a-SiO2 (4.1 OH/nm²), band of the bend of OH bonded to Mo and Si (one mode per cell) at the reacting site before the step O-H* + O-MoCl4* → (O)2MoCl3* + HCl (earlier: MoCl5 binds at O-H and loses Cl as HCl), 1.5 nm² supercell by rev-vdW-DF2 (remark: not checked against measurements; one small patch, and a learned potential made the glass) => infrared intensity (per cell, field normal to the surface) 47 km/mol
a free-standing (10-10) film of 5 cation layers cut from wurtzite (P63mc) AlN, bare by r²SCAN+rVV10 (remark: this method missed its lab check) => change from the bulk in the spacing between cation layers 1 and 2 (counted from the surface, mean of both faces) -2.2 %, change from the bulk in the spacing between cation layers 2 and 3 (counted from the surface, mean of both faces) -1.0 %